With HISS, we obtain for interstitial O near the interfaces of the Si(110)/SiO2/HfO2 stack (1.1 Å into the amorphous HfO2 from interface 3, the second interface of SiO2 with HfO2, bonded to 3 Hf + 1 O at charge 0, bonded to 2 Hf at charge -2, Fermi level at the VBM of Si, against O2 molecules) (remark: one site in one model; its depth differs with its charge; not checked against measurements) a formation energy (charge -2) of 0.34 eV.
Calculations on an O atom (bonded to 3 Ga at 1.86 to 1.89 Å) in amorphous indium gallium oxide with an atomic In:Ga ratio of 1:5 (quenched structure 5, no defects) with r2SCAN with semicore states (remark: such values missed their lab check; a learned potential made the glass) yield a quadrupole coupling C_Q of ¹⁷O of 5.48 MHz.
With GGA-PBEsol, we obtain for interstitial N at the coincidence interface of tetragonal MoSi2(110) with β-Si3N4(0001) (interfacial solute density of one atom per 0.53 nm², 3:1 surface cells in coincidence at 29.9°, Si3N4 side strained by 3.1% and 2.8%) (remark: the same calculation in r2SCAN missed its lab check; an idealized interface, with no sites tried inside the Si3N4; the fracture surfaces are metastable; holds only for this coverage, as the guest rebuilds the face; includes a transfer of charge that parted faces wouldn't have) a Rice-Wang change in the work of separation per solute atom (negative if embrittling) (solute on the Si3N4 fracture surface) of 1.75 eV.
With r2SCAN+rVV10, we obtain for a near-interface O dangling-bond defect (O bonded to two Hf) with additional H in a-HfO2/monolayer MoS2 (1.4 Å into the a-HfO2 from interface 2) (remark: one site in one model; a lower structure may be missing; not checked against measurements) a binding energy (positive if bound) relative to a free H atom (charge 0 before and after) of 5.25 eV, a binding energy (positive if bound) relative to a free H atom (Fermi level at the VBM of monolayer MoS2) of 5.25 eV, a binding energy (positive if bound) relative to a free H atom (Fermi level at mid-gap of monolayer MoS2) of 4.45 eV and a binding energy (positive if bound) relative to a free H atom (Fermi level at the CBM of monolayer MoS2) of 3.59 eV.